BEEF-vdW run on Hf12CoPt3 (Fm-3) finished: V/N = 19.6 Å^3/atom
DFT (PBEsol) run on Pb5GeSe6 (P-62m) finished: V/N = 27.3 Å^3/atom
r2SCAN meta-GGA run on BaW3Se3 (P63/m) finished: V/N = 22.9 Å^3/atom
r2SCAN meta-GGA run on Bi3Sb2Se (C2/m) finished: V/N = 30.9 Å^3/atom
HSE06 hybrid DFT run on Ag10Zn2AsP (I4/mmm) finished: V/N = 18.3 Å^3/atom
DFT (PBEsol) run on Mg5InGa2 (C222) finished: V/N = 20.5 Å^3/atom
MS-B86bl run on La3NiIr2Zn3 (P-62m) finished: V/N = 20.3 Å^3/atom
HSE06 hybrid DFT run on In2Ga3P2Sb3 (Cm) finished: V/N = 27.3 Å^3/atom
DFT (PBEsol) run on Hf6TiMoC6N2 (Imm2) finished: V/N = 11.5 Å^3/atom
r2SCAN meta-GGA run on Sc6Zr3S2O (C2/m) finished: V/N = 20.4 Å^3/atom
MACE-MPA-0 (machine-learned potential) run on Ti2In3Al3 (Pmmm) finished: V/N = 18.3 Å^3/atom
r2SCAN meta-GGA run on Sn4C2AsSe (Amm2) finished: V/N = 18.8 Å^3/atom